Simulation summary

Q: What does r²SCAN+rVV10 shifted to the HSE06 gap give for SrAl2Cl8 (P2/c)?
A: The absorption threshold for vertical transitions at α = 1 μm⁻¹ is 6.98 eV, the computed absorption threshold measured from the band-gap energy is 0.23 eV, the absorption threshold for vertical transitions at α = 10 μm⁻¹ is 7.85 eV, the direct absorption coefficient at 589 nm is 0.00 per μm and the ideal solar cell efficiency for a 0.5 μm thick absorber with direct absorption only is 0.0 %.

Q: What does r²SCAN+U shifted to the HSE06 gap give for V2Sb(PO4)3 (C2/c)?
A: The absorption threshold for vertical transitions at α = 1 μm⁻¹ is 3.26 eV, the computed absorption threshold measured from the band-gap energy is 0.13 eV, the absorption threshold for vertical transitions at α = 10 μm⁻¹ is 4.20 eV, the direct absorption coefficient at 589 nm is 0.00 per μm and the ideal solar cell efficiency for a 0.5 μm thick absorber with direct absorption only is 1.5 %.

Task: estimate the r²SCAN shifted to the HSE06 gap result for Ba₆Y₂Ga₄O₁₅ (P2/c, #13).
Answer: absorption threshold for vertical transitions at α = 1 μm⁻¹ 5.39 eV, computed absorption threshold measured from the band-gap energy 0.06 eV, absorption threshold for vertical transitions at α = 10 μm⁻¹ 6.36 eV, direct absorption coefficient at 589 nm 0.00 per μm and ideal solar cell efficiency for a 0.5 μm thick absorber with direct absorption only 0.0 %

Q: What does r²SCAN shifted to the HSE06 gap give for K2LiAsO4 (C2/m)?
A: The absorption threshold for vertical transitions at α = 1 μm⁻¹ is 6.60 eV, the computed absorption threshold measured from the band-gap energy is 0.66 eV, the absorption threshold for vertical transitions at α = 10 μm⁻¹ is 6.96 eV, the direct absorption coefficient at 589 nm is 0.00 per μm and the ideal solar cell efficiency for a 0.5 μm thick absorber with direct absorption only is 0.0 %.

Q: What does r²SCAN+U+rVV10 shifted to the HSE06 gap give for Co(H₃PO₄)₂(H₂PO₄)₂ (P1̄, #2)?
A: The absorption threshold for vertical transitions at α = 1 μm⁻¹ is 6.32 eV, the computed absorption threshold measured from the band-gap energy is 1.29 eV, the absorption threshold for vertical transitions at α = 10 μm⁻¹ is 8.23 eV, the direct absorption coefficient at 589 nm is 0.00 per μm and the ideal solar cell efficiency for a 0.5 μm thick absorber with direct absorption only is 0.0 %.

Q: What does r²SCAN+rVV10 shifted to the HSE06 gap give for C₁₆H₂₂ORu (P1̄, #2)?
A: The absorption threshold for vertical transitions at α = 1 μm⁻¹ is 4.51 eV, the computed absorption threshold measured from the band-gap energy is 0.00 eV, the absorption threshold for vertical transitions at α = 10 μm⁻¹ is 4.70 eV, the direct absorption coefficient at 589 nm is 0.00 per μm and the ideal solar cell efficiency for a 0.5 μm thick absorber with direct absorption only is 0.0 %.

Q: What does r²SCAN+rVV10 shifted to the HSE06 gap give for alpha-platinum dioxide (P3̄m1, #164)?
A: The absorption threshold for vertical transitions at α = 1 μm⁻¹ is 3.60 eV, the computed absorption threshold measured from the band-gap energy is 0.63 eV, the absorption threshold for vertical transitions at α = 10 μm⁻¹ is 3.73 eV, the direct absorption coefficient at 589 nm is 0.00 per μm and the ideal solar cell efficiency for a 0.5 μm thick absorber with direct absorption only is 0.7 %.

Q: What does r²SCAN shifted to the HSE06 gap give for Cs₃RbMo₂O₈ (P3̄m1, #164)?
A: The absorption threshold for vertical transitions at α = 1 μm⁻¹ is 6.14 eV, the computed absorption threshold measured from the band-gap energy is 0.04 eV, the absorption threshold for vertical transitions at α = 10 μm⁻¹ is 6.19 eV, the direct absorption coefficient at 589 nm is 0.00 per μm and the ideal solar cell efficiency for a 0.5 μm thick absorber with direct absorption only is 0.0 %.

Q: What does r²SCAN+U shifted to the HSE06 gap give for Mn5(HAsO4)2(AsO4)2·10H2O (P-1)?
A: The absorption threshold for vertical transitions at α = 1 μm⁻¹ is 4.66 eV, the computed absorption threshold measured from the band-gap energy is 0.90 eV, the absorption threshold for vertical transitions at α = 10 μm⁻¹ is 5.53 eV, the direct absorption coefficient at 589 nm is 0.00 per μm and the ideal solar cell efficiency for a 0.5 μm thick absorber with direct absorption only is 0.0 %.

Task: estimate the r²SCAN+U+rVV10 shifted to the HSE06 gap result for Fe₂(C₂O₄)(HPO₄)₂·4H₂O (P2₁/c, #14).
Answer: absorption threshold for vertical transitions at α = 1 μm⁻¹ 4.11 eV, computed absorption threshold measured from the band-gap energy 0.00 eV, absorption threshold for vertical transitions at α = 10 μm⁻¹ 4.37 eV, direct absorption coefficient at 589 nm 0.00 per μm and ideal solar cell efficiency for a 0.5 μm thick absorber with direct absorption only 0.0 %

Q: What does r²SCAN shifted to the HSE06 gap give for Ba₂CmTaO₆ (R3̄, #148)?
A: The absorption threshold for vertical transitions at α = 1 μm⁻¹ is 4.52 eV, the computed absorption threshold measured from the band-gap energy is 0.05 eV, the absorption threshold for vertical transitions at α = 10 μm⁻¹ is 4.64 eV, the direct absorption coefficient at 589 nm is 0.00 per μm and the ideal solar cell efficiency for a 0.5 μm thick absorber with direct absorption only is 0.0 %.

Q: What does r²SCAN shifted to the HSE06 gap give for Ca₃Ga₃SbSi₂O₁₄ (P321, #150)?
A: The absorption threshold for vertical transitions at α = 1 μm⁻¹ is 5.81 eV, the computed absorption threshold measured from the band-gap energy is 0.30 eV, the absorption threshold for vertical transitions at α = 10 μm⁻¹ is 6.33 eV, the direct absorption coefficient at 589 nm is 0.00 per μm and the ideal solar cell efficiency for a 0.5 μm thick absorber with direct absorption only is 0.0 %.

Q: What does r²SCAN+rVV10 shifted to the HSE06 gap give for C₃₄H₂₀ (C2, #5)?
A: The absorption threshold for vertical transitions at α = 1 μm⁻¹ is 2.90 eV, the computed absorption threshold measured from the band-gap energy is 0.01 eV, the absorption threshold for vertical transitions at α = 10 μm⁻¹ is 2.91 eV, the direct absorption coefficient at 589 nm is 0.00 per μm and the ideal solar cell efficiency for a 0.5 μm thick absorber with direct absorption only is 4.9 %.

Task: estimate the r²SCAN shifted to the HSE06 gap result for TlNb(PO₄)₂ (C2/m, #12).
Answer: absorption threshold for vertical transitions at α = 1 μm⁻¹ 4.08 eV, computed absorption threshold measured from the band-gap energy 0.33 eV, absorption threshold for vertical transitions at α = 10 μm⁻¹ 4.23 eV, direct absorption coefficient at 589 nm 0.00 per μm and ideal solar cell efficiency for a 0.5 μm thick absorber with direct absorption only 0.1 %

Task: estimate the r²SCAN shifted to the HSE06 gap result for Rb₂W₃O₉(TeO₃) (P31c, #159).
Answer: absorption threshold for vertical transitions at α = 1 μm⁻¹ 4.21 eV, computed absorption threshold measured from the band-gap energy 0.09 eV, absorption threshold for vertical transitions at α = 10 μm⁻¹ 4.95 eV, direct absorption coefficient at 589 nm 0.00 per μm and ideal solar cell efficiency for a 0.5 μm thick absorber with direct absorption only 0.0 %

Q: What does r²SCAN shifted to the HSE06 gap give for BeSe (beryllium selenide) (P4₂/mnm, #136)?
A: The absorption threshold for vertical transitions at α = 1 μm⁻¹ is 4.87 eV, the computed absorption threshold measured from the band-gap energy is 1.13 eV, the absorption threshold for vertical transitions at α = 10 μm⁻¹ is 5.51 eV, the direct absorption coefficient at 589 nm is 0.00 per μm and the ideal solar cell efficiency for a 0.5 μm thick absorber with direct absorption only is 0.0 %.

Q: What does r²SCAN+rVV10 shifted to the HSE06 gap give for Rb₂IF (P4/nmm, #129)?
A: The absorption threshold for vertical transitions at α = 1 μm⁻¹ is 5.25 eV, the computed absorption threshold measured from the band-gap energy is 0.02 eV, the absorption threshold for vertical transitions at α = 10 μm⁻¹ is 5.87 eV, the direct absorption coefficient at 589 nm is 0.00 per μm and the ideal solar cell efficiency for a 0.5 μm thick absorber with direct absorption only is 0.0 %.

Q: What does r²SCAN shifted to the HSE06 gap give for NaLiSe (Pnma, #62)?
A: The absorption threshold for vertical transitions at α = 1 μm⁻¹ is 3.56 eV, the computed absorption threshold measured from the band-gap energy is 0.07 eV, the absorption threshold for vertical transitions at α = 10 μm⁻¹ is 4.49 eV, the direct absorption coefficient at 589 nm is 0.00 per μm and the ideal solar cell efficiency for a 0.5 μm thick absorber with direct absorption only is 1.1 %.

Q: What does r²SCAN shifted to the HSE06 gap give for CaB₆O₁₀ (calcium hexaborate) (P2₁/c, #14)?
A: The absorption threshold for vertical transitions at α = 1 μm⁻¹ is 8.35 eV, the computed absorption threshold measured from the band-gap energy is 0.66 eV, the absorption threshold for vertical transitions at α = 10 μm⁻¹ is 8.81 eV, the direct absorption coefficient at 589 nm is 0.00 per μm and the ideal solar cell efficiency for a 0.5 μm thick absorber with direct absorption only is 0.0 %.

Task: estimate the r²SCAN shifted to the HSE06 gap result for NaSeO₂Cl (P2₁/m, #11).
Answer: absorption threshold for vertical transitions at α = 1 μm⁻¹ 3.66 eV, computed absorption threshold measured from the band-gap energy 0.12 eV, absorption threshold for vertical transitions at α = 10 μm⁻¹ 3.83 eV, direct absorption coefficient at 589 nm 0.00 per μm and ideal solar cell efficiency for a 0.5 μm thick absorber with direct absorption only 0.7 %

Task: estimate the r²SCAN+rVV10 shifted to the HSE06 gap result for LiUBr₂Cl₄ (C2, #5).
Answer: absorption threshold for vertical transitions at α = 1 μm⁻¹ 3.33 eV, computed absorption threshold measured from the band-gap energy 0.39 eV, absorption threshold for vertical transitions at α = 10 μm⁻¹ 3.61 eV, direct absorption coefficient at 589 nm 0.00 per μm and ideal solar cell efficiency for a 0.5 μm thick absorber with direct absorption only 2.5 %

Q: What does r²SCAN shifted to the HSE06 gap give for Na₃MoO₄Cl (P4/nmm, #129)?
A: The absorption threshold for vertical transitions at α = 1 μm⁻¹ is 6.05 eV, the computed absorption threshold measured from the band-gap energy is 0.16 eV, the absorption threshold for vertical transitions at α = 10 μm⁻¹ is 6.18 eV, the direct absorption coefficient at 589 nm is 0.00 per μm and the ideal solar cell efficiency for a 0.5 μm thick absorber with direct absorption only is 0.0 %.

Q: What does r²SCAN+rVV10 shifted to the HSE06 gap give for LaGa₂Br₅ (C2/c, #15)?
A: The absorption threshold for vertical transitions at α = 1 μm⁻¹ is 3.16 eV, the computed absorption threshold measured from the band-gap energy is 0.01 eV, the absorption threshold for vertical transitions at α = 10 μm⁻¹ is 3.61 eV, the direct absorption coefficient at 589 nm is 0.00 per μm and the ideal solar cell efficiency for a 0.5 μm thick absorber with direct absorption only is 3.0 %.

Task: estimate the r²SCAN shifted to the HSE06 gap result for CuSeO₃ (copper selenite) (Pbca, #61).
Answer: absorption threshold for vertical transitions at α = 1 μm⁻¹ 3.48 eV, computed absorption threshold measured from the band-gap energy 0.02 eV, absorption threshold for vertical transitions at α = 10 μm⁻¹ 3.53 eV, direct absorption coefficient at 589 nm 0.00 per μm and ideal solar cell efficiency for a 0.5 μm thick absorber with direct absorption only 1.4 %